DFT results

α-cristobalite SiO2(101) with 4.9 single silanols per nm², band of the rock of CH3 bonded to N (mixed with the antisymmetric N-C stretch of CH3 bonded to N; the 3rd highest in wavenumber of 3 such; 6 modes per cell) at the reacting site after the step Ge-O-H* + Hf(NMe2)4 → Ge-O-Hf(NMe2)3* + HNMe2 (earlier: GeCl4 binds at O-H and loses Cl as HCl, then H2O replaces the grafted group's Cl with OH, releasing HCl (three times)), 1.6 nm² cell by DFT (PBEsol) (remark: not checked against measurements; the product may have lower forms; rough, from few k-points) -> IR band intensity per simulation cell (sum over both field directions parallel to the surface) 30 km/mol